First-principles data

NaMg2AlSe4 [I-42m] / PBEsol / stiffness matrix element C33 34.74 GPa / stiffness matrix element C44 20.56 GPa / ν_H 0.366 / longitudinal sound speed in the polycrystalline material 4.037 km s⁻¹ / polycrystalline shear wave velocity 1.858 km s⁻¹ / Debye temperature from elastic wave velocities 210.1 K
RbKZn2P2 [P-3m1] / PBEsol / lowest zone-center optical phonon frequency (negative if imaginary) 56.58 cm⁻¹